DFT results

Calculations on intermetallic LaMg8Cu4 (I4/mmm) with r2SCAN meta-GGA yield a DOS(EF) of 0.55 per eV per atom.
With r2SCAN meta-GGA, we obtain for TiTa2Te4 (titanium tantalum telluride) (C2/m) a DOS(EF) of 0.37 per eV per atom.
With r2SCAN meta-GGA, we obtain for intermetallic Mg2Hf2Zr (I4/mmm) a DOS(EF) of 0.66 per eV per atom.
With r2SCAN meta-GGA, we obtain for Ca3Ni2Ge8 (Cmmm) a DOS(EF) of 0.31 per eV per atom.
With r2SCAN meta-GGA, we obtain for intermetallic Mg3Co2Al7 (C2/c) a DOS(EF) of 0.36 per eV per atom.
With r2SCAN meta-GGA, we obtain for Y2Zr4Al3C3 (yttrium zirconium aluminum carbide) (C2/c) a DOS(EF) of 0.36 per eV per atom.
With r2SCAN meta-GGA, we obtain for intermetallic ScHfCu4 (P4/mmm) a DOS(EF) of 0.30 per eV per atom.
Calculations on intermetallic TiNiPd (C2/m) with r2SCAN meta-GGA yield a DOS(EF) of 0.54 per eV per atom.
With r2SCAN meta-GGA, we obtain for Ni2PdTe4 (nickel palladium telluride) (Fd-3m) a DOS(EF) of 0.51 per eV per atom.
Calculations on Tm3Cu4Ge4 (thulium copper germanide) (Immm) with r2SCAN meta-GGA yield a DOS(EF) of 0.19 per eV per atom.
With r2SCAN meta-GGA, we obtain for intermetallic Sc5Au4Al (P4/mmm) a DOS(EF) of 0.59 per eV per atom.
Calculations on Ta12NbO33 (tantalum niobium oxide) (C2) with r2SCAN meta-GGA yield a DOS(EF) of 0.16 per eV per atom.
With r2SCAN meta-GGA, we obtain for intermetallic SrAg9Bi2 (R-3m) a DOS(EF) of 0.44 per eV per atom.
With r2SCAN meta-GGA, we obtain for Ba3CoN3 (barium cobalt nitride) (P63/m) a DOS(EF) of 0.15 per eV per atom.
With r2SCAN meta-GGA, we obtain for intermetallic Ca2Ni2Sn3 (C2/m) a DOS(EF) of 0.46 per eV per atom.
Calculations on intermetallic Zr2V2Rh (I4/mmm) with r2SCAN meta-GGA yield a DOS(EF) of 0.76 per eV per atom.